A C atom (bonded to H and 2 O) of intact adsorbed HCOOH on bare Ge(100), with buckled dimers (p(2×2)) (coverage 0.78 per nm²) was studied in r²SCAN+rVV10, where its d(C–H) equals 1.10 Å, its shortest C–O bond length equals 1.23 Å, its maximum C–O bond length equals 1.29 Å and its vertical distance above the highest heavy atom of the adsorbate-free surface equals 1.0 Å.
Within GGA-PBEsol, the band of the bend of OH bonded to Hf and Si (one mode per cell) at the reacting site before the step O-HfCl3* + NH3 → O-HfCl2(NH2)* + HCl (earlier: HfCl4 binds at O-H and loses Cl as HCl) on hydroxylated (101) face of α-cristobalite SiO2 with 4.9 OH nm⁻² present as single silanols (lateral cell size 1.6 nm²) (remark: not checked against measurements; rough, from few k-points) is found to have an infrared intensity per cell, sum of the two in-plane polarizations of 97 km/mol.
initially bare bixbyite Y2O3(111), after adsorbing 0.5 HCl per nm² (1.94 nm² cell) was studied in r²SCAN+rVV10, where its no. of broken back bonds (whole cell) equals 0.0.
Within r²SCAN on HSE06 geometries, a nickel-on-hafnium substitution in monoclinic HfO2 [P21/c] (charge -1, spin 1/2, about C1 symmetry, nucleus: O with 2 Hf at 2.01 to 2.08 Å and 1 Ni at 2.14 Å, 2.14 Å from the atom with the most spin) (remark: the ground state is unsure) is found to have an e²qQ/h for ¹⁷O of -2.45 MHz and a N↑ − N↓ in the atom's Voronoi cell of 0.083 electrons.
Within GGA-PBEsol, random substitution of ruthenium by silicon in hexagonal Ru [P63/mmc] (12.0 defects per 100 lattice sites) is found to have a DOS at EF of 0.84 states/(eV atom).
Carbon at an interstitial site in Si-I (charge 0, C2v symmetry, atom: the defect's C, with 3 Si as neighbours) was studied in r2SCAN meta-GGA, where its single-atom spring constant k_max along the stiffest direction with all other atoms clamped equals 32.9 eV/Å², its on-site force constant along the intermediate principal axis (all other atoms fixed) equals 29.8 eV/Å² and its on-site force constant along the softest direction (all other atoms fixed) equals 1.64 eV/Å².
the asymmetric 22.6° grain boundary (13 -11 3)/(7 13 -9) (Σ13) in bcc Mo was studied in LAK + Landauer transport (remark: the same calculation in r2SCAN missed its lab check), where its areal resistance equals 0.949 fΩ m², its mean electron reflection probability for incidence from the (13 -11 3) grain equals 51.5 %, its mean electron reflection probability for incidence from the (7 13 -9) grain equals 52.5 % and its Landauer conductance divided by cross-sectional area equals 0.5479 ×10¹⁵ S/m².
the short-circuited Pt/PbTiO3/Pt heterostructure (tetragonal P4mm film, all layers (001)-oriented) (17 cation planes thick, ending in PbO, fcc Pt strained to fit the film, abrupt single-domain model, with La in place of all the outermost cations at its top interface, polarized away from the top interface) was studied in PBEsol on r²SCAN+rVV10 geometries (remark: the same calculation in HSE06 missed its lab check; a band edge is near the Fermi level in r2SCAN+rVV10, so carriers may spill into the film), where its φBn at the interface where P points from the electrode into the film equals 1.52 eV, its electron Schottky barrier height with polarization pointing toward the interface equals 0.77 eV, its p-type SBH (polarization away from the interface) equals 0.15 eV and its hole barrier height for polarization directed toward the interface equals 0.91 eV.
the gas-phase ion-pair formation e⁻ + In(MeCp)Me2 → In(MeCp)Me⁺ + CH3⁻ + e⁻ was studied in PBE0-D3(BJ)//ωB97X-D3(BJ) (remark: not checked against measurements), where its thermochemical threshold Eth(0 K) equals 8.23 eV.
An oxygen divacancy in α-Al2O3 (charge +1, spin 1/2, about Ci symmetry, nucleus: Al with 5 O at 1.84 to 1.95 Å, with the most spin, mean of 2 alike) was studied in r²SCAN on HSE06 geometries (remark: the isotropic part lacks core polarization), where its isotropic ²⁷Al HFCC equals 149 MHz and its ²⁷Al anisotropic hyperfine constant b (A∥ = a + 2b) equals 11.8 MHz.
Within binary-encounter-Bethe (BEB) theory on Hartree-Fock orbitals with an ωB97M-V threshold, gaseous TaHCl (name: chlorohydridotantalum) (remark: not checked against measurements; Hartree-Fock's electronic state may differ from DFT's; a ground state's spin is unsure) is found to have a peak total electron-impact ionisation cross-section of 9.16 Å² and an electron energy E_max at peak ionization cross section of 62 eV.
Within rev-vdW-DF2 on r²SCAN+rVV10 geometries, one NH3 molecule in amorphous SiBCN containing 8 atomic percent hydrogen (modeled as Si28B24N54C8H10) (single-cell bottleneck, center-to-nearest-atom distance 1.47 Å in the pristine glass, closest approach 1.93 Å between H and N) (remark: not checked against measurements; the glass is a bond-switching model; for the intact gas, which may also react with the glass; the gas only turns or shifts at the saddle; counted from a lower form of the glass; a lower path may be missing) is found to have an ETS − E_gas for permeation (TS: highest point of the easiest path through the glass, gas: free-gas reference state) of 2.36 eV and a diffusion energy barrier ΔE_diff (top of the easiest pathway through the glass, with the lowest-energy site as zero) of 3.50 eV.